DFT results

Calculations on LaYMo₂N₆ (lanthanum yttrium molybdenum nitride) (Pm) (uniaxial [001] strain of -2.4%) with M06-HF yield a calculated minimum direct band gap of 7.993 eV.
Calculations on MgBi2HfO6 (R3) (+4.5% shear strain between [11-20] and [0001]) with SevenNet-0 (machine-learned potential) yield a lowest ω_opt(Γ) (< 0 if imaginary) of 68.57 cm^-1.